Calculated properties

## PbRhSr (C2/m)
r²SCAN results
ΔEf: -0.53 eV atom⁻¹

## La2P7Pd12 (P-3)
r²SCAN results
ΔEf: -0.78 eV atom⁻¹

## AuNi4Y (F-43m)
r²SCAN results
ΔEf: -0.34 eV atom⁻¹

## Cl6IrKRb2 (P-3m1)
r²SCAN+rVV10 results
ΔEf: -1.70 eV atom⁻¹

## Pd3TiZn (C2/c)
r²SCAN results
ΔEf: -0.59 eV atom⁻¹

## C24H18Cl2N4O2 (P-1)
r²SCAN+rVV10 results
ΔEf: -0.17 eV atom⁻¹

## Ga3Sn5 (P4/mmm)
r²SCAN results
ΔEf: 0.23 eV atom⁻¹

## AuHf4Si4 (C2/m)
r²SCAN results
ΔEf: -0.76 eV atom⁻¹

## Ca5Pt2Sb (I4/mcm)
r²SCAN results
ΔEf: -0.97 eV atom⁻¹

## F6TcTl (R-3m)
r²SCAN results
ΔEf: -2.30 eV atom⁻¹

## Cs2CmCl8 (C2/m)
r²SCAN+rVV10 results
ΔEf: -1.79 eV atom⁻¹

## AgSeS5 (P-1)
r²SCAN+rVV10 results
ΔEf: 0.08 eV atom⁻¹

## C2MoZr (R-3m)
r²SCAN results
ΔEf: -0.49 eV atom⁻¹

## Hf2NiPt9 (P4/mmm)
r²SCAN results
ΔEf: -0.80 eV atom⁻¹

## Ba3In2O6Y (P-3m1)
r²SCAN results
ΔEf: -2.56 eV atom⁻¹

## NiRu2Sc4Sn (R-3m)
r²SCAN results
ΔEf: -0.57 eV atom⁻¹

## NdO4Sm (Cm)
r²SCAN results
ΔEf: -3.11 eV atom⁻¹

## FInO3Se (P-1)
r²SCAN results
ΔEf: -1.57 eV atom⁻¹

## BaPd2Sc (P4/mmm)
r²SCAN results
ΔEf: -0.67 eV atom⁻¹

## Ge3Ir4La2Zr (P-4m2)
r²SCAN results
ΔEf: -0.92 eV atom⁻¹

## MgPd6Zr (P4/mmm)
r²SCAN results
ΔEf: -0.69 eV atom⁻¹

## Ag3In2GaSe6 (C2)
r²SCAN+rVV10 results
ΔEf: -0.50 eV atom⁻¹

## Ca2IrNiSn2 (Ibam)
r²SCAN results
ΔEf: -0.54 eV atom⁻¹

## RbTlMnCl4 (P21/m)
r²SCAN+U+rVV10 results
ΔEf: -1.65 eV atom⁻¹

## SrPdPtIn2 (P4/nmm)
r²SCAN results
ΔEf: -0.77 eV atom⁻¹

## Ge2LaMgNi2 (P-3m1)
r²SCAN results
ΔEf: -0.61 eV atom⁻¹

## skutterudite Ir2Se3Sn3 (R-3)
r²SCAN results
ΔEf: -0.53 eV atom⁻¹

## Pd2SbTe2 (P63/mmc)
r²SCAN+rVV10 results
ΔEf: -0.39 eV atom⁻¹

## La5Co3 (P-1)
r²SCAN results
ΔEf: 0.03 eV atom⁻¹

## C12H14FeN4O6 (P-1)
r²SCAN+rVV10 results
ΔEf: -0.42 eV atom⁻¹

## CoRuAs4 (P2/m)
r²SCAN results
ΔEf: -0.34 eV atom⁻¹

## La4Bi3Sb (P2/c)
r²SCAN+rVV10 results
ΔEf: -1.36 eV atom⁻¹